RPBE run on Ru (P63/mmc), migration of a substitutional Si impurity atom into a neighboring V_Ru, jump vector (1, 1, 0) in fractional coordinates, jump length 2.7 Å (remark: not checked against measurements) finished: migration energy E_m = 0.49 eV
r²SCAN run on Ir (Fm-3m), migration of a substitutional Mg impurity atom into a neighboring V_Ir, jump vector (0, 0.5, 0.5) in fractional coordinates, jump length 2.72 Å (remark: not checked against measurements) finished: migration energy E_m = 0.69 eV
r²SCAN run on Al2Ti (Cmmm), jump of one host Ti atom into a neighboring Ti vacancy, 2.99 Å jump with fractional vector 0.5, 0.19, 0, with the a axis shorter than b (remark: not checked against measurements; not relaxed in its magnetic state) finished: migration energy E_m = 2.42 eV
r²SCAN run on Rh (Fm-3m), jump of one solute Cr atom into a neighboring Rh vacancy, 2.69 Å jump with fractional vector 0, 0.5, 0.5 (remark: not checked against measurements) finished: migration energy E_m = 1.25 eV
GGA-PBEsol run on Au (Fm-3m), jump of one solute Rh atom into a neighboring Au vacancy, 2.92 Å jump with fractional vector 0, 0.5, 0.5 (remark: not checked against measurements; may depend on the cell's size) finished: migration energy E_m = 1.37 eV
r²SCAN run on Pd2Al3 (P-3m1), hop of a host Pd atom into an adjacent Pd vacancy, jump vector (0.33, 0.67, -0.31) in fractional coordinates, jump length 2.93 Å (remark: not checked against measurements) finished: migration energy E_m = 2.49 eV
r²SCAN run on Ag (Fm-3m), migration of a substitutional Hf impurity atom into a neighboring V_Ag, jump vector (0, 0.5, 0.5) in fractional coordinates, jump length 2.9 Å (remark: not checked against measurements) finished: migration energy E_m = 0.66 eV
RPBE run on TiSi (Pnma), jump of one host Si atom into a neighboring Si vacancy, 3.42 Å jump with fractional vector 0.5, 0, -0.21 (remark: not checked against measurements) finished: migration energy E_m = 2.57 eV
GGA-PBEsol run on Nb (Im-3m), vacancy-mediated jump of one V solute atom into an adjacent vacant Nb site, jump vector (0.5, 0.5, 0.5) in fractional coordinates, jump length 2.86 Å (remark: not checked against measurements; not relaxed in its magnetic state) finished: migration energy E_m = 0.76 eV
GGA-PBEsol run on Ta (Im-3m), migration of a substitutional Hf impurity atom into a neighboring V_Ta, jump vector (0.5, 0.5, 0.5) in fractional coordinates, jump length 2.86 Å (remark: not checked against measurements) finished: migration energy E_m = 0.51 eV
GGA-PBEsol run on Mo (Im-3m), migration of a substitutional Mg impurity atom into a neighboring V_Mo, jump vector (0.5, 0.5, 0.5) in fractional coordinates, jump length 2.73 Å (remark: not checked against measurements) finished: migration energy E_m = 0.60 eV
r²SCAN run on IrSi (Pnma), hop of a host Si atom into an adjacent Si vacancy, jump vector (-0.36, -0.5, -0.13) in fractional coordinates, jump length 2.71 Å (remark: not checked against measurements; the crystal distorts easily, so it may depend on the cell; may depend on the cell's size) finished: migration energy E_m = 1.20 eV
r²SCAN run on Al (Fm-3m), migration of a substitutional Co impurity atom into a neighboring V_Al, jump vector (0, 0.5, 0.5) in fractional coordinates, jump length 2.83 Å (remark: not checked against measurements) finished: migration energy E_m = 1.19 eV